Q: What does PBEsol give for anatase TiO2 with 1 In for Ti and 1 interstitial H in 16 formula units (lowest arrangement found, stress-free) (remark: the same calculation in r2SCAN+rVV10 missed its lab check; the rutile cell can't hold a distortion that may lower it; these methods wrongly put other TiO2 phases below rutile)?
A: The ΔE vs. rutile is -36.3 meV per formula unit.